4H-silicon carbide, Mg on the Si site (Mg(Si)), 4H polytype, charge 0, spin 1, on the quasi-cubic site of Si, about Cs symmetry, nucleus: C with 4 Si at 1.88 to 1.90 Å, 2.89 Å from the atom with the most spin, mean of 2 alike; PBEsol on HSE06 geometries; carbon-13 contact hyperfine coupling 4.81 MHz; axial component b of the carbon-13 hyperfine tensor (A∥ = a + 2b) 3.05 MHz; Voronoi spin population of the atom 0.057 electrons